Simulation summary

DD-PBE0 on HSE06 geometries gives a C–vacancy defect pair (C_N–V_B) in zinc-blende boron nitride (charge 0, spin 1, about C3v symmetry, nucleus: B with 4 N at 1.53 to 1.58 Å, 1.53 Å from the atom with the most spin, mean of 6 alike) (remark: the sign means little, as η is near 1) a nuclear quadrupole coupling constant of ¹¹B of 0.29 MHz.